{"compound": "Te2O4I", "space_group": "No. 2", "system": "(101) face", "method": "r2SCAN+rVV10", "surface energy [J/m²]": 0.24}
{"compound": "Ge5Si3O16", "space_group": "P3121", "system": "(10-10) surface", "method": "r2SCAN", "surface energy [J/m²]": 1.27}
{"compound": "VFe", "space_group": "No. 140", "system": "(102) face", "method": "PBEsol", "surface energy [J/m²]": 2.56}
{"compound": "MgTe", "space_group": "Fm-3m", "system": "(110) surface", "method": "r2SCAN+rVV10", "surface energy [J/m²]": 0.55}
{"compound": "BaCdInBi2", "space_group": "No. 119", "system": "(112) face", "method": "r2SCAN+rVV10", "surface energy [J/m²]": 0.31}
{"compound": "LuMnCoSi2", "space_group": "No. 129", "system": "(001) face", "method": "r2SCAN", "surface energy [J/m²]": 1.96}
{"compound": "UTi", "space_group": "Pmma", "system": "(106) surface", "method": "PBEsol", "surface energy [J/m²]": 2.28}
{"compound": "La3Ni26", "space_group": "No. 164", "system": "(10-13) face", "method": "r2SCAN", "surface energy [J/m²]": 1.96}
{"compound": "Ti4CrMnInSb", "space_group": "No. 25", "system": "(010) face", "method": "r2SCAN", "surface energy [J/m²]": 1.31}
{"compound": "Cu(SCN)2", "space_group": "No. 2", "system": "(100) face", "method": "r2SCAN+rVV10", "surface energy [J/m²]": 0.17}
{"compound": "ordered Mg0.5Zn0.5Se", "space_group": "No. 33", "system": "(100) face", "method": "r2SCAN", "surface energy [J/m²]": 0.43}
{"compound": "Fe3BO6", "space_group": "Pnma", "system": "(011) surface", "method": "r2SCAN+U", "surface energy [J/m²]": 1.37}